First-principles data

[SevenNet-l3i5 (machine-learned potential)] monoclinic CrMg2N3 (C2/c): formation energy per atom = -0.73 eV per atom
[DFT-PBEsol] rhombohedral HgIn4P4S (R3m): formation energy per atom = -0.22 eV per atom
[vdW-DF3-opt2] tetragonal AlInNa2Te4 (I-4): formation energy per atom = -0.60 eV per atom
[PET-OMat-S (machine-learned potential)] tetragonal V5W2 (I4/mmm): formation energy per atom = -0.02 eV per atom
[MS-B86bl] tetragonal Bi2GeMg (P4/mmm): formation energy per atom = 0.06 eV per atom
[DFT-PBEsol] cubic Pd5Sr (F-43m): formation energy per atom = -0.22 eV per atom
[DFT-HSE06] rhombohedral B3In4P6Sb (R3m): formation energy per atom = 0.09 eV per atom
[rVV10] triclinic C14H14Cl2N2OCd (P-1): formation energy per atom = -0.25 eV per atom
[RPA@PBEsol] orthorhombic Co3Ir (Immm) (remark: doubtful: it includes the strain energy of another functional's geometry): formation energy per atom = 0.05 eV per atom
[DFT-PBEsol] Pt8AgAu (P2/m): formation energy per atom = 0.01 eV per atom
[mBEEF] trigonal CoMoNb (P3m1) (remark: doubtful: it includes the strain energy of another functional's geometry): formation energy per atom = 0.28 eV per atom
[r2SCAN+SOC] orthorhombic Cu4Fr3Rb (Pmmm): formation energy per atom = 0.58 eV per atom
[r2SCAN+rVV10] rhombohedral CdHg3S3Se (R3m) (remark: doubtful: it includes the strain energy of another functional's geometry): formation energy per atom = -0.26 eV per atom
[SCAN] Hf3Pt2NiSi3 (P3m1): formation energy per atom = -1.13 eV per atom
[vdW-DF3-opt2] chalcopyrite copper gallium sulfide (I-42d): formation energy per atom = -0.67 eV per atom
[PET-OMat-S (machine-learned potential)] tetragonal EuNiSi3 (I4mm): formation energy per atom = -0.57 eV per atom
[SevenNet-l3i5 (machine-learned potential)] rock-salt mercury selenide: formation energy per atom = -0.05 eV per atom [expt.: HgSe (F-43m): formation enthalpy = -10.4 kcal/mol (298 K)]
[MACE-MPA-0 (machine-learned potential)] rhombohedral Hg2Pb2SSe3 (R3m): formation energy per atom = -0.27 eV per atom
[optB88-vdW] WCo2 (C2/m) (remark: doubtful: it includes the strain energy of another functional's geometry): formation energy per atom = 0.00 eV per atom
[mBEEF] tetragonal HfPd8 (I4/mmm): formation energy per atom = -0.48 eV per atom
[DFT-HSE06] cubic Pd2SbSc (Fm-3m): formation energy per atom = -1.07 eV per atom
[DFT-HSE06] tetragonal BeCdGeP4Sn (I-4): formation energy per atom = -0.17 eV per atom
[WC] tetragonal RhRuTi4 (P4/mmm): formation energy per atom = -0.60 eV per atom
[MACE-MPA-0 (machine-learned potential)] rhombohedral Hf2S3Se3Ti (R3) (remark: doubtful: it includes the strain energy of another functional's geometry): formation energy per atom = -1.37 eV per atom